DFT results

## gas-phase reaction TaMe5 + HF → TaMe4F + CH4
PBE0-D3(BJ) results
entropy of reaction, ΔS_rxn (T = 298 K, P = 1 bar): 5 J/(mol K)

## oxidative addition Mo(C6H6)(CO)2(g) + SiH2Cl2(g) → MoH(SiHCl2)(C6H6)(CO)2(g)
ωB97X-D3(BJ) results
remark: the bond is only partly broken in the product
298 K reaction entropy at 1 bar: -182.6 J/(mol K)
reaction zero-point energy change ΔE_ZPE: 6.1 kJ/mol